DFT results

formula & symmetry & system & theory & remark & ¹⁴N isotropic hyperfine coupling constant [MHz] & nitrogen-14 anisotropic hyperfine parameter (A∥ − a)/2 [MHz] & C$_{Q}$(¹⁴N) [MHz] & spin-up minus spin-down electron count in the atom's Voronoi cell [electrons] \\
\hline
β-Si3N4 & P63/m & vacancy of N next to interstitial H, charge +1, spin 1/2, on the N site with 3 Si at a mean 1.73 Å, about Cs symmetry, nucleus: N with 3 Si at 1.70 to 1.73 Å, 4.67 Å from the atom with the most spin & DD-PBE0 on HSE06 geometries & this charge is never the stable one & 11.5 & 1.83 & -2.09 & 0.034 \\